A neutral Sn-on-S antisite (Sn_S) (site 1 of 2) in trigonal SnPt₃S₄Se₄ (P3̄m1) (36-atom cell) was studied in HSE06+D3(BJ), where its calculated maximum bandgap in the neighbourhood of the Fermi energy equals 0.322 eV and its calculated HOMO-LUMO gap equals 0.000 eV.
Pb replacing Ag (Pb_Ag) in monoclinic rubidium silver zinc selenide RbAgZnSe₂ (C2/m) (1 in 6) was studied in HSE, where its calculated maximum bandgap in the neighbourhood of the Fermi energy equals 1.031 eV, its calculated HOMO-LUMO gap equals 0.949 eV, its cell spin magnetic moment equals 1 Bohr magnetons and its largest local spin magnetic moment μ_spin equals 0.323 Bohr magnetons.
A neutral missing Cs atom (v_Cs) in cubic cesium cadmium nickel fluoride Cs₂CdNiF₆ (Fm3̄m) (30-atom cell) was studied in r²SCAN (remark: not the ground state; doubtful: the run may have ended in a false, metastable or unconverged electronic or spin state), where its calculated maximum bandgap in the neighbourhood of the Fermi energy equals 2.254 eV and its calculated HOMO-LUMO gap equals 0.000 eV.
Se replacing O (Se_O) (site 2 of 2) in monoclinic NaZnSO₄F (C2/c) (1 in 16) was studied in SCAN, where its calculated maximum bandgap in the neighbourhood of the Fermi energy equals 3.543 eV and its calculated HOMO-LUMO gap equals 3.543 eV.
Hg replacing Zn (Hg_Zn) (site 2 of 3) in orthorhombic cesium cadmium zinc arsenide CsCdZn₃As₃ (Pmm2) (1 in 12) was studied in PBE0, where its calculated maximum bandgap in the neighbourhood of the Fermi energy equals 1.198 eV and its calculated HOMO-LUMO gap equals 1.198 eV.
Within mBEEF, a neutral Ge-on-Si antisite (Ge_Si) in rhombohedral ordered Sn₀.₅GeSi₁.₅N₄ (R3m) (28-atom cell) is found to have a calculated maximum bandgap in the neighbourhood of the Fermi energy of 2.847 eV and a calculated HOMO-LUMO gap of 2.847 eV.
In replacing Cd (In_Cd) in trigonal ordered Cd₀.₂₅Zn₀.₇₅Se₀.₅Te₀.₅ (P3m1) (1 in 4) was studied in mBEEF, where its calculated maximum bandgap in the neighbourhood of the Fermi energy equals 0.633 eV and its calculated HOMO-LUMO gap equals 0.000 eV.
Bi replacing Pb (Bi_Pb) (site 1 of 4) in triclinic Pb₇Se₂Te₅ (P1̄) (1 in 14) was studied in HSE, where its calculated maximum bandgap in the neighbourhood of the Fermi energy equals 0.849 eV and its calculated HOMO-LUMO gap equals 0.000 eV.
A neutral missing Ca atom (v_Ca) in a sheet of CaO₄Cl₂ (28-atom cell) was studied in optB88-vdW, where its calculated maximum bandgap in the neighbourhood of the Fermi energy equals 2.302 eV and its calculated HOMO-LUMO gap equals 0.000 eV.
cubic La-Au-Bi compound La₃Au₃Bi₄ (I4̄3d) was studied in r²SCAN, where its calculated maximum bandgap in the neighbourhood of the Fermi energy equals 0.567 eV and its calculated HOMO-LUMO gap equals 0.567 eV.
SbN2F5 (Immm) was studied in LC-ωPBE, where its calculated maximum bandgap in the neighbourhood of the Fermi energy equals 12.52 eV and its calculated HOMO-LUMO gap equals 12.52 eV.
Within evGW0@r²SCAN, Sc3Al3WO12 (R3) is found to have a calculated maximum bandgap in the neighbourhood of the Fermi energy of 5.562 eV and a calculated HOMO-LUMO gap of 5.562 eV.
monoclinic ordered Mg₀.₁₂₅Zn₀.₈₇₅Se₀.₁₂₅Te₀.₈₇₅ (Cm) was studied in WC, where its calculated maximum bandgap in the neighbourhood of the Fermi energy equals 1.203 eV and its calculated HOMO-LUMO gap equals 1.203 eV.
A neutral missing S atom (v_S) (site 1 of 4) in monoclinic Ca₂GeS₄ (P2₁) (28-atom cell) was studied in evGW@r²SCAN, where its calculated maximum bandgap in the neighbourhood of the Fermi energy equals 4.184 eV and its calculated HOMO-LUMO gap equals 4.184 eV.
Within r²SCAN+D3(BJ), Ca5ZnO6 (C2/m) is found to have a calculated maximum bandgap in the neighbourhood of the Fermi energy of 4.284 eV and a calculated HOMO-LUMO gap of 4.284 eV.
Within DSH, the neutral B self-interstitial (Bᵢ) in monoclinic Sr₂H₃B₅O₁₁ (C2) (42-atom cell) (remark: doubtful) is found to have a calculated maximum bandgap in the neighbourhood of the Fermi energy of 4.747 eV.
Within HSE, a neutral missing In atom (v_In) in monoclinic In₂STe₂ (Cm) (35-atom cell) (remark: doubtful: the cell, or its vacuum, may be too small for this result) is found to have a calculated maximum bandgap in the neighbourhood of the Fermi energy of 1.174 eV and a calculated HOMO-LUMO gap of 0.481 eV.
Within DSH, Br replacing O (Br_O) (2-fold site) in hexagonal BaSi₄O₉ (P6̄c2) (1 in 18) (remark: doubtful) is found to have a calculated maximum bandgap in the neighbourhood of the Fermi energy of 3.907 eV.
triclinic ordered ReSe₀.₅Te₁.₅ (P1̄) was studied in HSE, where its calculated maximum bandgap in the neighbourhood of the Fermi energy equals 0.920 eV and its calculated HOMO-LUMO gap equals 0.920 eV.
orthorhombic ordered GaP₀.₇₅As₀.₂₅ (P222₁) was studied in HSE, where its calculated maximum bandgap in the neighbourhood of the Fermi energy equals 2.136 eV and its calculated HOMO-LUMO gap equals 2.136 eV. Experimentally, GaP0.75As0.25 (alloy, F-43m) has a band gap of 2.12 eV (300 K, indirect, single-crystal epitaxial film, optical measurement).
Within r²SCANh, monoclinic Cs₃Ca₃SeI₈ (Cm) (far pair) is found to have a calculated maximum bandgap in the neighbourhood of the Fermi energy of 2.679 eV, a calculated HOMO-LUMO gap of 1.604 eV, a cell spin magnetic moment of 2 Bohr magnetons and a largest local spin magnetic moment μ_spin of 0.734 Bohr magnetons.
Within optB88-vdW, Al substituting for Si in Ag2SiSeTe2 (Cm) (1 in 6) is found to have a calculated maximum bandgap in the neighbourhood of the Fermi energy of 0.324 eV and a calculated HOMO-LUMO gap of 0.000 eV.
Zn4SSeTe2 (R3m) was studied in DD-PBE0, where its calculated maximum bandgap in the neighbourhood of the Fermi energy equals 1.286 eV and its calculated HOMO-LUMO gap equals 1.286 eV.
Within TPSSh, monoclinic beryllium cadmium zinc selenide Be₃Cd₂Zn₂Se₇ (Cm) is found to have a calculated maximum bandgap in the neighbourhood of the Fermi energy of 2.041 eV and a calculated HOMO-LUMO gap of 2.041 eV.